According to rev-vdW-DF2, SiH2Cl2 on Mo(110) with one threefold-hollow O per two surface Mo atoms in a (2×1) arrangement (coverage 0.89 per nm², reacted: split into SiH2Cl (on O) and Cl (on Mo), 1 Si-Cl bond opened) (remark: not checked against measurements; other products may be lower) has an E_ads for reactive adsorption from the gas phase (negative if exothermic) of -1.66 eV.
At the RPBE//rev-vdW-DF2 level, SiI adsorbed on Si-terminated C54-TiSi2(111) (remark: the same calculation in rev-vdW-DF2 missed its lab check) shows a formation energy referenced to gas-phase SiH4, HI and H2 of -0.52 eV.
According to ωB97M-V//ωB97X-D3(BJ), gaseous Hf(NH2)(NMe2) (name: amido(dimethylamido)hafnium) (remark: not checked against measurements; more diffuse functions might bind the anion more) has an electron affinity (adiabatic) of 0.01 eV and a negative-ion vertical detachment energy of 0.10 eV.
According to ωB97M-V//ωB97X-D3(BJ), gaseous TiCl⁺ (triplet, cation of: titanium monochloride) (remark: the singlet is spin-contaminated, so the true gap is probably about twice this) has a singlet–triplet electronic energy gap (E_S − E_T) of 0.43 eV.
At the r²SCAN+rVV10 level, the reaction SiH3CH3(g) → SiH2CH3* + H* (dissociative adsorption) at neighbouring atoms of two dimers in one row (bare Ge and bare Ge) on clean Si(001)-2×1 (2.36 nm² cell) shows a zero-point vibrational energy (ZPVE) correction to the barrier height, measured from the adsorbed state of -0.06 eV, a zero-point vibrational energy (ZPVE) correction to the TS energy, relative to the separated reactants of -0.04 eV and a zero-point vibrational energy (ZPVE) correction to the adsorption energy of the reactant before it reacts of 0.02 eV.
At the rev-vdW-DF2 with spin-orbit coupling level, an AbA-BcB-stacked parallel H-MoTe2 bilayer (strain: -4% biaxial, stacking order: bottom → top, anions: uppercase) (remark: not checked against measurements) shows a valence band maximum relative to the vacuum above (at 0.06 of the way from M to K) of -4.735 eV, a proportion of the valence-band-edge state localised in layer 1 from the bottom of 36 %, a proportion of the valence-band-edge state localised in layer 2 from the bottom of 64 %, a conduction band minimum at 0.61 of the way along Γ–K relative to the top vacuum level of -4.080 eV, a share of the CBM partial charge density in layer 1 from the bottom of 56 % and a share of the CBM partial charge density in layer 2 from the bottom of 44 %.
At the DFT-PBEsol level, the Ni vacancy on Ni-terminated δ-Ni2Si(100) (bulk-terminated, minimum-surface-energy termination) (remark: not checked against measurements) shows an effective formation energy (stoichiometric bulk reference, 300 °C) of 0.12 eV.
At the RPBE on r²SCAN geometries level, Mo on Si's site in CoSi2 in Fm-3m (remark: not checked against measurements) shows a heat of solution of molybdenum (references: bulk Mo and bulk Si) of 0.61 eV.
According to HSE06+rVV10 on r²SCAN+rVV10 geometries, one Hf atom on free-standing pristine monolayer h-BN (remark: not checked against measurements) has an activation energy for penetration of the sheet from the site where it lands of 4.06 eV.
According to ωB97M-V//ωB97X-D3(BJ), the gas-phase ligand-exchange reaction RhF6 + AlCl3 → RhClF5 + AlCl2F has a quantum tunnelling correction factor at 100 °C from the Eckart model for the highest transition state of 1, a quantum tunnelling correction factor at 200 °C from the Eckart model for the highest transition state of 1, a quantum tunnelling correction factor at 300 °C from the Eckart model for the highest transition state of 1 and a quantum tunnelling correction factor at 400 °C from the Eckart model for the highest transition state of 1.
At the transition-state theory on optB88-vdW//r²SCAN+rVV10 level, the reaction O-H* + MoCl5 → O-MoCl4* + HCl on amorphous HfO2 with 6.7 OH per 100 Å² of surface (in-plane cell area 1.19 nm², pressure of the gas 10 Pa) (remark: not checked against measurements; one patch of a glass that a learned potential made; other bonds change too; with estimated vibrations) shows an E_a,des of the gaseous product at 250 °C (Arrhenius) of 0.55 eV and a log10 of the first-order rate constant for desorption of the gaseous product in s⁻¹ at 250 °C of 11.4.
At the ωB97M-V/C-PCM//B3LYP-D4 level, the aqueous cleavage of the Si-Si bond of SiH-Si at a corner of a ten-atom cage cut from silicon and capped with H, as on a (111) face (a cluster model of silicon) by HF2⁻ (3 further explicit waters, etchant at 1 mol/L, associative path) (remark: this method missed its lab check; the change with temperature is unreliable; a lower path may exist) shows a log10 of the per-bond transition state theory rate in s⁻¹ at 80 °C in 1 M etchant of -6.0.